[DFT-PBE] PdNiGeSi in P21/m, no. 11, V_Ge (q = 0), 32 atoms/cell: density of states N(E) averaged over approximately EF ± 0.4 eV = 0.347 states/eV per atom
[DFT-PBEsol] A15 V3Co: density of states N(E) averaged over approximately EF ± 0.4 eV = 0.990 states/eV per atom
[GFN1-xTB (tight binding)] Si3C in P-4m2, no. 115, V_Si (q = 0) (next to 2 C), 32 atoms/cell: density of states N(E) averaged over approximately EF ± 0.4 eV = 0.221 states/eV per atom
[r²SCAN+rVV10] Sn3SiGe4 in P3m1, no. 156, Ga_Si, 1 in every 4 substituted: density of states N(E) averaged over approximately EF ± 0.4 eV = 0.114 states/eV per atom
[DFT-PBEsol] Pt8GeSi3 in P2/m, no. 10, V_Pt (q = 0) (next to 1 Ge, 6 Pt and 3 Si), 24 atoms/cell: density of states N(E) averaged over approximately EF ± 0.4 eV = 0.317 states/eV per atom
[DFT-PBEsol] Hf4N3 in I4/mmm, no. 139: density of states N(E) averaged over approximately EF ± 0.4 eV = 0.435 states/eV per atom
[DFT-PBEsol] zinc blende SnGe: density of states N(E) averaged over approximately EF ± 0.4 eV = 0.058 states/eV per atom
[DFT-PBE] Nb3MoO6 in R3, no. 146: density of states N(E) averaged over approximately EF ± 0.4 eV = 0.586 states/eV per atom